First-principles data

compound	case	theory	remark	Cu 2p3/2 core-level binding energy relative to EF (calibrated against one experimental peak) [eV]	Cu 2p3/2 CLS relative to the substrate component [eV]
adsorbate-free Cu (111) facet	surface Cu atom (bonded to 9 Cu, and to In of the adsorbate; level with the adsorbate-free surface's top heavy atom; one of 3 alike) beside intact adsorbed (3-dimethylaminopropyl)dimethylindium, surface coverage 1.14 nm⁻²	PBEsol ΔSCF on r2SCAN+rVV10 geometries	its lab check passed, but had no case like this; partly dissociated, with a bond stretched by over 18%; at best metastable, as a reacted form is lower	932.64	-0.17